{"formula": "In5Te2Se2S", "sg": "R3m", "case": "point defect P_S, 1 out of 4", "xc": "r²SCAN", "lattice constant a [angstrom]": 4.205, "lattice constant c [angstrom]": 51.93, "average bond length at the dopant site (6 nearest neighbors) [angstrom]": 2.810, "change in average atomic volume [%]": -1.406}
{"formula": "SrPt3P", "sg": "C2/m", "xc": "r²SCAN", "lattice constant a [angstrom]": 8.252, "b [angstrom]": 8.252, "lattice constant c [angstrom]": 5.416}
{"formula": "Sc4RuZn", "sg": "P4/mmm", "case": "(110) surface, 9.1 Å film", "xc": "HSE", "computed band gap E_g [eV]": 0.00}
{"formula": "Ti2SbS", "sg": "R3m", "case": "neutral point defect Sb_i, 52-atom cell, μ_i = μ_i(pure element)", "xc": "OFR2", "remark": "doubtful: it includes the strain energy of another functional's geometry", "E_form [eV]": 5.29}
{"formula": "Co7PdSi2Ge2", "sg": "Pm", "case": "neutral point defect Si_Ge (site 1 of 2), 24-site supercell", "xc": "r2SCAN+rVV10", "density of states N(E) averaged over approximately E_F ± 0.4 eV [states/eV per atom]": 0.612, "spin polarisation in the vicinity of the Fermi level [%]": -40.74, "total magnetic moment per cell [Bohr magnetons]": 11.55, "largest atomic spin magnetic moment [Bohr magnetons]": 1.288}
{"formula": "TiHf2S2Se4", "case": "point defect As_S in a sheet, 1 out of 6", "xc": "MS-B86bl", "electron work function [eV]": 5.72}
{"formula": "Ti4La3LiO12", "sg": "Cm", "case": "neutral point defect V_La (11-fold site), 40-site supercell", "xc": "GGA-PBEsol", "density of states N(E) averaged over approximately E_F ± 0.4 eV [states/eV per atom]": 0.188}
{"formula": "SbSeCl", "sg": "R-3m", "case": "two-dimensional crystal, 1-layer slab", "xc": "rVV10", "remark": "doubtful", "E_vac − E_VBM [eV]": 6.90}
{"formula": "ZnAgPS4 (100)", "sg": "I-4", "case": "8.5 Å thick", "xc": "PET-OMat-S+D3(BJ) (machine-learned potential)", "specific surface energy [J/m^2]": 0.45}
{"formula": "LaMg9Ca2", "sg": "C2/m", "case": "point defect Cu_Mg (site 3 of 3), 1 out of 27", "xc": "MACE-MPA-0 (machine-learned potential)", "substitution energy E_sub [eV]": 0.10}
{"formula": "Cd2SnSe4", "sg": "I-4", "xc": "DD-RSH-CAM", "computed widest gap in the density of states around E_F [eV]": 2.056, "computed HOMO-LUMO gap [eV]": 2.056}
{"formula": "Ti4Si2CN", "sg": "P-3m1", "case": "Ga substituting for Si, 1 in 8", "xc": "MS-B86bl", "density of states N(E) averaged over approximately E_F ± 0.4 eV [states/eV per atom]": 0.398}
{"formula": "In2PdSr2", "sg": "C2/m", "xc": "HSEsol", "computed band gap E_g [eV]": 0.00}
{"formula": "CuRhScSi2", "sg": "I-4m2", "xc": "GGA-PBEsol", "heat of formation [eV atom⁻¹]": -0.78}
{"formula": "MnPt3Cu", "sg": "Cmcm", "case": "(001) surface, 3.9 Å film", "xc": "HSE", "remark": "not the ground state; doubtful: it includes the strain energy of another functional's geometry", "specific surface energy [J/m^2]": 1.93}
{"formula": "MoNbSe2Te2", "sg": "P-6m2", "case": "point defect Sb_Nb, 1 out of 4", "xc": "r²SCAN", "remark": "doubtful: it includes the strain energy of another functional's geometry", "substitution energy E_sub [eV]": 3.46}
{"formula": "xenotime-type ScAsO4", "case": "neutral point defect V_As, 36-atom cell, μ_i = μ_i(pure element)", "xc": "GGA-PBEsol", "E_form [eV]": 7.83}
{"formula": "Sc4RuRh2Sn", "sg": "R-3m", "case": "neutral Sc vacancy (11-fold site), 32-atom cell", "xc": "HSE", "density of states N(E) averaged over approximately E_F ± 0.4 eV [states/eV per atom]": 0.427}
{"formula": "Rh5Cu", "sg": "P4/mmm", "case": "(101) surface, 5.2 Å film", "xc": "r2SCAN+SOC", "electron work function [eV]": 4.78}
{"formula": "Ru2Ba3O8", "sg": "R-3m", "xc": "CHGNet 0.3.0 (machine-learned potential)", "bulk elastic modulus [GPa]": 50}
{"formula": "VAu7Cu8", "sg": "C2/m", "case": "far pair", "xc": "DFT-LDA", "remark": "doubtful: it includes the strain energy of another functional's geometry", "pair association energy (negative favors association) [eV]": -0.132}
{"formula": "Sn6SSe5 (010)", "sg": "C2/m", "case": "6.3 Å thick", "xc": "DFT-LDA", "remark": "doubtful: it includes the strain energy of another functional's geometry", "specific surface energy [J/m^2]": 0.62}
{"formula": "Sn2In3RhSc3", "sg": "P31m", "case": "neutral point defect Rh_In, 27-site supercell", "xc": "GGA-PBEsol", "density of states N(E) averaged over approximately E_F ± 0.4 eV [states/eV per atom]": 0.456}
{"formula": "Sc4La2Ge3O2", "sg": "I4/mmm", "case": "point defect C_O, 1 out of 6", "xc": "r²SCAN", "density of states N(E) averaged over approximately E_F ± 0.4 eV [states/eV per atom]": 0.514}